Formula; System; Functional; Remark; Zr 3d5/2 BE (vs. E_F, one-point calibration to experiment) [eV]
distorted, bare (100) slab of cubic TaN; Zr atom (bonded to 3 N and 5 C, and to N of the surface) of intact adsorbed ZrCp(NMe2)3, 0.65 nm⁻² coverage; r²SCAN ΔSCF on r²SCAN+rVV10 geometries; "its lab check passed, but had no case like this; the thin slab distorts; the surface is metastable, as it has a lower form; the slab is probably too thin, so it may be 0.4 eV off; its calibration, in a metal, may not carry over; less sure for a transition metal in a compound"; 180.54